bare α-Al2O3(0001), ordered monolayer of the phosphonic acid C11H25O4P (R-PO(OH)2 → RPO3H* + H*, R = 11-hydroxyundecyl, H* on a surface anion), 2.56 molecules per nm², 1 per cell by rev-vdW-DF2 (remark: not checked against measurements; protons moved, so the layer isn't quite the equation's product; includes a rearrangement of the surface) -> energy of reaction per attached molecule starting from the unfunctionalised substrate and the gas (negative if downhill) -5.14 eV, area-normalised energy of reaction between the uncoated substrate and the vapour (negative when exothermic) -13.1 eV/nm²
bare Cu(111), ordered monolayer of the thiol C18H38S (R-SH → RS* + ½ H2, R = octadecyl), 5.21 molecules per nm², 2 per cell by optB88-vdW on rev-vdW-DF2 geometries (remark: not checked against measurements; without the metal adatoms that real thiolates bind) -> energy of reaction per attached molecule starting from the unfunctionalised substrate and the gas (negative if downhill) -3.19 eV
clean Mo(110), ordered monolayer of the phosphonic acid C11H25O4P (R-PO(OH)2 → RPO3H* + ½ H2, R = 11-hydroxyundecyl), 3.58 molecules/nm², 1 per cell by BEEF-vdW on rev-vdW-DF2 geometries (remark: not checked against measurements) -> energy of reaction per attached molecule starting from the unfunctionalised substrate and the gas (negative if downhill) -2.90 eV, work function of the bare surface 4.79 eV
clean W(110), ordered monolayer of the thiol C4H10S (R-SH → RS* + ½ H2, R = butyl), 4.04 molecules/nm², 2 per cell by r²SCAN+rVV10 on rev-vdW-DF2 geometries (remark: not checked against measurements) -> energy of reaction per attached molecule starting from the unfunctionalised substrate and the gas (negative if downhill) -2.86 eV, work function of the bare surface 5.02 eV
bare monoclinic WO3(001) substrate, ordered monolayer of the amine C10H6F17N (R-NH2 → RNH2*, R = 1H,1H,2H,2H-perfluorodecyl), 1.84 molecules/nm², 1 per cell by rev-vdW-DF2 (remark: not checked against measurements) -> energy of reaction per attached molecule starting from the unfunctionalised substrate and the gas (negative if downhill) -2.26 eV, area-normalised energy of reaction between the uncoated substrate and the vapour (negative when exothermic) -4.2 eV/nm²
bare monoclinic HfO2(001), ordered monolayer of the thiol C4H10S (R-SH → RS* + H*, R = butyl, H* on a surface anion), 2.53 molecules per nm², 2 per cell by BEEF-vdW on rev-vdW-DF2 geometries (remark: not checked against measurements) -> energy of reaction per attached molecule starting from the unfunctionalised substrate and the gas (negative if downhill) -1.30 eV
bare anatase TiO2(101), ordered monolayer of the phosphonic acid C2H7O3P (R-PO(OH)2 → RPO3H* + H*, R = ethyl, H* on a surface anion), 2.58 molecules per nm², 1 per cell by BEEF-vdW on rev-vdW-DF2 geometries (remark: not checked against measurements) -> energy of reaction per attached molecule starting from the unfunctionalised substrate and the gas (negative if downhill) -1.73 eV